Computed values

Within PBEsol, CsRbAg4I6 in Amm2 is found to have a cell length a of 5.799 angstrom, a b lattice parameter of 11.20 angstrom and a lattice parameter c of 13.99 angstrom. vacancy-ordered double perovskite PdRb2Cl6 was studied in PBEsol, where its formation enthalpy equals -1.3 eV atom⁻¹. The (101) surface of CuO in P42/mmc (7.7 Å film) was studied in WC, where its work function Φ equals 5.5 eV. Experiment gives CuO (C2/c) a work function of 5.34 eV (photoemission). Within PBE, a neutral Mg vacancy in MgAg2 in C2/m (36-atom cell) is found to have an average outward relaxation of the first-neighbor shell around the defect of -0.035 angstrom and a max. displacement of host atoms of 0.115 angstrom. ordered Cd0.5Zn0.5Se0.5Te0.5(11-20) surface in R3m, rhombohedral (film 4.3 angstroms in thickness) was studied in HSE06@PBE, where its ionization potential equals 6.1 eV. ordered Ge0.5Si0.5O2(110) surface in C2221, orthorhombic (film 5.0 angstroms in thickness) was studied in PBE0@PBE, where its theoretical E_g (direct) equals 7.167 eV. The (100) surface of SnSiO4 in P-421m (4.5 Å film) was studied in PBE, where its electron affinity (EA) equals 5.1 eV. Within PBEsol, a neutral missing Ge atom (next to 4 Ge) in ordered Ge0.75Si0.25 in P-4m2, tetragonal (32-site supercell, μ_Ge at the Ge-rich limit) is found to have an E_form of 2.6 eV. Within HSE03, NiP2SnSe6 in C2, monoclinic is found to have a magnetization M of 0.2 Bohr magnetons per atom. Sn2ScKO6 in Pmm2, orthorhombic was studied in PW91, where its formation enthalpy equals -2.0 eV atom⁻¹. A Ga dopant on a Si site in zinc blende Si0.5Ge0.5 (Ga doping level: 3.7%) was studied in PBE, where its cell length a equals 5.618 angstrom, its average distance from the dopant site to its 4 nearest neighbors equals 2.454 angstrom and its atomic volume change ΔΩ/Ω_0 equals 0.290 %. Within non-SCC DFTB+LJ (tight binding), a nanosheet of 3R-MoS2 (thickness of 5 layers) is found to have a hole effective mass (harmonic mean over directions) of 0.574 m₀.